Zr3Ta3Ga4 in Amm2, -0.8% biaxial strain in the (001) plane; PBE; longest Ga bond length in the first coordination shell: 2.895 Å; lattice strain Δd/d0 of the (001) planes: 0.553 %
orthorhombic GaCuO₂ in No. 36, (001)-plane biaxial strain: +1%; rev-vdW-DF2; longest Ga bond length in the first coordination shell: 2.009 Å; lattice strain Δd/d0 of the (001) planes: -1.320 %
monoclinic Ga₂In₃Sb₅ in No. 8, uniaxial strain ∥ [100]: +2.4%; r2SCAN; longest Ga bond length in the first coordination shell: 2.720 Å
monoclinic AlGa₃O₆ in No. 8, P = 5 GPa; PBE; longest Ga bond length in the first coordination shell: 2.072 Å; volumetric change: -2.864 %
orthorhombic GaIn₃Sb₂P₂ in No. 35, P = 3 GPa; PBEsol; longest Ga bond length in the first coordination shell: 2.591 Å; volumetric change: -4.754 %
orthorhombic Ga₂AsCl in No. 31; PBEsol; longest Ga bond length in the first coordination shell: 2.815 Å
orthorhombic Ga₄CaBaO₈ in No. 44, (001)-plane biaxial strain: -1%; PBEsol; longest Ga bond length in the first coordination shell: 1.849 Å; lattice strain Δd/d0 of the (001) planes: 0.787 %
orthorhombic Ga₁₃Nb₅ in No. 65, uniaxial strain ∥ [001]: -2%; PBE; longest Ga bond length in the first coordination shell: 3.232 Å; mean ε_trans: 0.701 %
β-Ga₂O₃, (001)-plane biaxial strain: +2%; PBE; longest Ga bond length in the first coordination shell: 2.136 Å; lattice strain Δd/d0 of the (001) planes: -1.075 %
orthorhombic Ga₅P₂As₃ in No. 44, uniaxial strain ∥ [010]: +2%; PBEsol; longest Ga bond length in the first coordination shell: 2.468 Å; mean ε_trans: -0.467 %
monoclinic AlGaIn₃Sb₅ in No. 8, uniaxial strain ∥ [100]: +0.5%; PBE; longest Ga bond length in the first coordination shell: 2.735 Å; mean ε_trans: -0.111 %
YSc5GaN7 in Cm, +1.6% biaxial strain in the (001) plane; PBEsol; longest Ga bond length in the first coordination shell: 2.242 Å; lattice strain Δd/d0 of the (001) planes: -1.106 %
monoclinic AlGaIn₆N₈ in No. 6, P = 3 GPa; PBE; longest Ga bond length in the first coordination shell: 2.120 Å; volumetric change: -2.153 %
monoclinic AlGa₅P₃As₃ in No. 8, uniaxial strain ∥ [100]: -1%; PBEsol; longest Ga bond length in the first coordination shell: 2.445 Å; mean ε_trans: 0.309 %
GaTaO4 in Cmc21, +1% biaxial strain in the (010) plane; PBE; longest Ga bond length in the first coordination shell: 2.059 Å; lattice strain Δd/d0 of the (010) planes: -0.952 %
orthorhombic Ga₃Ni₅ in No. 65, uniaxial strain ∥ [100]: +2%; PBE; longest Ga bond length in the first coordination shell: 2.812 Å; mean ε_trans: -0.796 %
orthorhombic GaZn₃Ni₃Sb in No. 38, P = 8 GPa; PBEsol; longest Ga bond length in the first coordination shell: 2.775 Å; volumetric change: -5.355 %
orthorhombic Ga₈PAs₆Sb in No. 25; PBEsol; longest Ga bond length in the first coordination shell: 2.590 Å
orthorhombic VGaS₄ in No. 65, P = 3 GPa; PBEsol; longest Ga bond length in the first coordination shell: 2.497 Å; volumetric change: -3.374 %
Ga4Al4N7P in Cm, -2.4% biaxial strain in the (010) plane; PBEsol; longest Ga bond length in the first coordination shell: 2.166 Å; lattice strain Δd/d0 of the (010) planes: 1.750 %
orthorhombic GaInTe₂ in No. 23, (010)-plane biaxial strain: -1%; PBE; longest Ga bond length in the first coordination shell: 3.614 Å; lattice strain Δd/d0 of the (010) planes: 0.836 %
orthorhombic Al₂Ga₄P₅As in No. 25, uniaxial strain ∥ [010]: -1%; PBEsol; longest Ga bond length in the first coordination shell: 2.417 Å; mean ε_trans: 0.240 %
GaAl6P7 in Cm, -3% biaxial strain in the (010) plane; r2SCAN; longest Ga bond length in the first coordination shell: 2.356 Å; lattice strain Δd/d0 of the (010) planes: 2.017 %
monoclinic AlGaMn₄B₄ in No. 12, (010)-plane biaxial strain: +1.5%; PBE; longest Ga bond length in the first coordination shell: 2.939 Å; lattice strain Δd/d0 of the (010) planes: -0.835 %